Mo(110), with half a layer of O in threefold hollows (2×1), surface Mo atom (bonded to 2 O and 10 Mo, and to Cl of the adsorbate; 1.1 Å below the adsorbate-free surface's top heavy atom; one of 2 alike) beside reacted TiCl4 (split into Cl2Ti (on Mo and O) and 2 × Cl (on Mo)), coverage 0.89 per nm² / PBEsol ΔSCF on r²SCAN+rVV10 geometries (remark: its lab check passed, but had no case like this; other products may be lower) / BE(Mo 3d5/2) relative to the Fermi edge with single-line experimental calibration 228.25 eV / XPS chemical shift of Mo 3d5/2 from the substrate component 0.36 eV